Computed values

Within GAM, Al4Ga4P5As3 in Pmm2, #25 is found to have an E_f of -0.1 eV atom⁻¹.

Within GGA-PBEsol, AgCuHgGeSe4 in Ama2 (+1.2% uniaxial strain along [100]) is found to have a cell volume per atom of 25 Å³ per atom.

Within r2SCAN+rVV10, In2TeSe in P3m1, #156 is found to have a calculated E_gap of 0.5 eV.

CuPdTi4 in Cmmm, #65 was studied in optB88-vdW (remark: doubtful: it includes the strain energy of another functional's geometry), where its E_f equals -0.3 eV atom⁻¹.

Within HSE, Ga2BN2Sb in P3m1 (on the lattice of Al2BN2Sb) is found to have a near-Fermi-level density of states (DOS, window half-width ≈ 0.4 eV) of 0.084 states/eV per atom.

GaAu2 in P63/mmc, #194 was studied in SevenNet-l3i5 (machine-learned potential) (remark: doubtful: it relaxed to a cell whose proportions differ from the given one's by over 8%), where its C11 equals 134.9 GPa, its C12 equals 140.0 GPa, its C13 equals 89.55 GPa, its C33 equals 98.35 GPa and its C44 equals -3.21 GPa.

NiLaO6Br in P312, #149 (120° spiral magnetic order) was studied in HSE, where its calculated E_gap equals 2.0 eV.

Within MACE-MPA-0 (machine-learned potential), Zn6Te5O in I222, #23 is found to have a frequency of the lowest Γ-point optical mode (negative values denote imaginary frequencies) of 50.18 1/cm.

MnPt7 in I4/mmm (+0.75% uniaxial strain along [001]) was studied in GGA-PBEsol, where its cell volume per atom equals 15 Å³ per atom.

Within HSE, HgAg2GeSOTe2 in P1, #1 (-0.5% isotropic strain within the (001) plane) is found to have a calculated direct gap E_g,dir of 0.314 eV.

Within PET-MAD-S 1.6 (machine-learned potential), Bi2InS4I in C2/m (remark: without LO-TO splitting) is found to have a maximum zone-center phonon frequency (no LO-TO splitting) of 283 1/cm.

Within r²SCAN, Ga2Cu2ZrHf in P-6m2, #187 (ordering with P-6m2 symmetry, 75% of pairs unlike) is found to have a cell volume per atom of 16 Å³ per atom.

Hf3NbO8 in P-4m2 (-0.75% biaxial strain in the (001) plane) was studied in r²SCAN, where its lattice strain perpendicular to the (001) planes equals 0.379 %.

Within PET-OMAD-S (machine-learned potential), AgPt5 in P4/mmm, #123 is found to have an E_f of 0.0 eV atom⁻¹.

CuKRb2Cs2Sb2 in R-3m, #166 was studied in GGA-PBEsol (remark: without LO-TO splitting), where its maximum zone-center phonon frequency (no LO-TO splitting) equals 233 1/cm.

Within HISS, L12 Pd3Ti is found to have a calculated E_gap of 0.0 eV.